According to r2SCAN+SOC, aluminum arsenide (AlAs) has an undoped thermopower S at 900 K with relaxation time inversely proportional to the DOS of -618 μV/K.

According to r2SCAN+SOC, BaP2 in P21/c (remark: The undoped crystal's own electrons and holes change the coefficient by 10 μV/K or more up to 10¹⁸ per cm³ at 600 K and up to 10¹⁹ at 900 K, and the second set's often at heavier doping and lower temperature too. Those values hang on the gap, and on giving electrons and holes the same relaxation time. r2SCAN usually makes a gap too narrow. HSE06 gives these bands a gap of 1.12 eV) has an undoped thermopower S at 600 K with relaxation time inversely proportional to the DOS of -587 μV/K and an undoped thermopower S at 900 K with relaxation time inversely proportional to the DOS of -416 μV/K.